Computed values

[hybrid DFT (HSE06)] interfacial B hopping in Si(001)/SiO2 (model B, q = +1, path Si⁰-Si¹⁺-O, entry 66: r(Si-Si) = 2.44 Å, θ(Si-O-Si) = 167°): formation energy referenced to the atom in crystalline Si and the host in the same charge state = 1.14 eV, net energy change on hopping = -1.68 eV, migration barrier E_m = 1.01 eV
[OrbMol (a learned potential, on PBE0 structures)] the insertion of AlCl into H3Si-SH: binding energy of the pre-reaction complex = 19.41 kJ/mol, insertion barrier height = 88.00 kJ/mol, ΔE_rxn = -116.06 kJ/mol
[PET-MAD (a learned potential)] Ru(10-13) GB with S_Ru at the expanded site and O_Ru at the compressed site: ΔE_seg per defect = -0.555 eV, E_GB = -0.176 J m-2, excess volume = 1.16 Å
[LDA (SIESTA, on a learned potential's structure, basis: double-ζ polarised, mesh ang: 56, transmission mesh ang: 130)] Σ3(111) Ir GB with O inserted in cavity 2: specific resistance AR = 0.6189 fΩ m²
[HSE06 with spin–orbit coupling] Si-site selenium within amorphous Ti0.50(Si,Ge)0.50 contacting Si0.5Ge0.5 (site 37 of wide sample 9, neighbouring atoms: 6 Ti, 1 Si): segregation energy ΔE_seg vs. bulk = -2.91 eV, change in n-type Schottky barrier height = -0.00139 eV
[HSE06 with spin–orbit coupling] tin dopant replacing silicon at site 1 of atomic plane 3 (coordinated by 4 Si) at the interface between silicon and amorphous Ti0.50Si0.50, sample 11: segregation energy ΔE_seg vs. bulk = 0.155 eV, change in n-type Schottky barrier height = -0.0491 eV
[PET-MAD (a learned potential)] Si diffusion jump along the Si³⁺-O-Si⁴⁺ linkage at the +3.2% strained Si(110)/SiO2 interface (model C, across 12, ∠Si-O-Si = 136°): formation energy referenced to the atom in crystalline Si = 4.21 eV, net energy change on hopping = -0.428 eV
[PET-MAD (a learned potential)] Ge migration along the O-Si⁴⁺-O path at the Si(110)/SiO2 interface under -5.0% strain (model D, around site 20, Si-O-Si angles 140° and 144°): net energy change on hopping = -0.124 eV, migration barrier E_m = 0.482 eV
[DFT (r2SCAN)] boron dopant replacing silicon at site 4 of atomic plane 4 (coordinated by 4 Si) at the interface between silicon and amorphous Ti0.50Si0.50, sample 9: dopant-induced volume change ΔV = -13.3 Å^3, residual energy (dopant removed) = 0.0011 eV, magnitude of the residual volume change after removing the dopant = 0.26 Å^3
[PET-MAD (a learned potential)] Si(110)/SiO2 interface model A at -2.0% strain with C migrating along NH-Si(IV)-O around site 14 (NH substituted for one O, Si-O-Si angles 131° and 157°): formation energy referenced to the atom in crystalline Si = 3.04 eV, net energy change on hopping = 1.92 eV
[PET-MAD (a learned potential)] a Σ11(113) grain boundary in Ir with P in hole 1, in a 2-fold cell: ΔE_seg per defect = -0.266 eV, E_GB = 0.278 J m-2, excess volume = 0.672 Å
[hybrid DFT (HSE06)] O→S_O migration step of S around Si⁴⁺ in a-SiO2 (model E, site 31, θ(Si–O–Si) = 120°, 120°): net energy change on hopping = -0.803 eV, migration barrier E_m = 1.31 eV
[PET-MAD (a learned potential, unrelaxed)] P at film void site 1 (neighbors Ti ×3, Si ×3) in a-Ti0.50Si0.50/Si contact stack sample #23: segregation energy ΔE_seg vs. bulk = 0.405 eV
[the mean of r2SCAN and BEEF-vdW] O2 on Pd(111), with oxygen at 1/2 ML (remark: may be unconverged): surface work function (WF) before interaction with the incident O2 = 6.43 eV
[DFT (r2SCAN)] S_Ge at the a-Ti0.50(Si,Ge)0.50/Si0.5Ge0.5 contact (plane 4, site 5, 1 Ge + 3 Si neighbours, wide sample 3): dopant-induced volume change ΔV = -10.5 Å^3, residual energy (dopant removed) = 0.00064 eV, magnitude of the residual volume change after removing the dopant = 0.16 Å^3
[r2SCAN (CP2K, on a learned potential's structure)] As migration along Si²⁺-O-Si³⁺ at a rough Si(001)/SiO2 interface under +6.0% strain (across site 30, Si-O-Si angle 171°): net energy change on hopping = -0.0592 eV, migration barrier E_m = 1.44 eV